Simulation summary

crystal & case & functional & remark & result \\
\hline
Si$_{0.5}$Ge$_{0.5}$(100)-(2×1) slab whose dimer atoms each carry one Cl & surface Si atom (bonded to Cl and 2 Ge, and to O of the adsorbate; 2.0 Å below the adsorbate-free surface's top heavy atom) beside reacted RuO4 (split into O2Ru (on Ge and Si), O (on Ge and Si) and O (on Si)), θ = 0.82 nm⁻² & r²SCAN+rVV10 & one random arrangement of the alloy; other products may be lower & Si–Cl bond length 2.03 Å; Si–Ge bond length 2.37 Å; distance from surface Si to the bonded O atom of the adsorbate 1.62 Å \\
pristine Ta(110) & Si atom (in ClSi; bonded to Cl, and to 4 Ta of the surface) of reacted Si2Cl6 (split into ClSi (on Ta), 5 × Cl (on Ta) and Si (on Ta)), θ = 0.81 nm⁻² & r²SCAN+rVV10 & other products may be lower & Si–Cl bond length 2.07 Å; shortest Si(adsorbate)–Ta(surface) bond length 2.49 Å; d$_{max}$(Si–Ta) to the surface 2.84 Å; height z (z = 0 at the top heavy atom of the adsorbate-free surface) 1.8 Å \\